First-principles data

[r2SCAN+rVV10] manganese phosphorus trisulfide in No. 12: percent change in lattice parameter a per 1% change in volume = 0.16, percentage b-axis strain at 1% volumetric strain = 0.15, per cent change in c-axis length for a unit-cell volume change of 1 per cent = 0.64
[r2SCAN+rVV10] Cr2S2IBr in No. 25, at 300 K: κph ∥ a = 14 W/mK, b-axis lattice thermal conductivity = 8.9 W/mK, lattice part of the thermal conductivity along c = 0.74 W/mK
[r²SCAN] CuGeON in Pmc21: NN Ge–O separation = 1.76 Å, NN Ge–N separation = 1.84 Å, NN Cu–N separation = 1.87 Å
[r²SCAN] intermetallic Zr5AlSn3 in No. 193: electrical resistivity along the a axis at 300 K = 140 uOhm cm, resistivity parallel to c at 300 K = 34 uOhm cm
[r2SCAN+U and HSE06] MnTiSnO6 (manganese titanium tin oxide) in No. 102: frequency of the strongest IR mode = 271 cm-1, IR intensity of the most intense mode = 3005 km/mol, total infrared intensity = 13615 km/mol, highest infrared-active longitudinal optical mode frequency = 792 cm-1
[r²SCAN] melilite-type Y2Be2SiO7 (remark: signs depend on the cell's orientation): ionic part of the EO coefficient r41 = -0.26 pm/V, ionic part of the EO coefficient r63 = -0.07 pm/V
[r2SCAN+U] Mg6CoMnO8 (magnesium cobalt manganese oxide) in No. 123: phonon free energy Fph(50 K) = 68 meV/atom, phonon free energy Fph(100 K) = 67 meV/atom, phonon free energy Fph(200 K) = 62 meV/atom, phonon free energy Fph(298 K) = 49 meV/atom, phonon free energy Fph(600 K) = -25 meV/atom, phonon free energy Fph(1000 K) = -179 meV/atom
[r²SCAN] europium oxyfluoride in No. 166: phonon free energy Fph(50 K) = 49 meV/atom, phonon free energy Fph(100 K) = 48 meV/atom, phonon free energy Fph(200 K) = 36 meV/atom, phonon free energy Fph(298 K) = 16 meV/atom, phonon free energy Fph(600 K) = -86 meV/atom, phonon free energy Fph(1000 K) = -279 meV/atom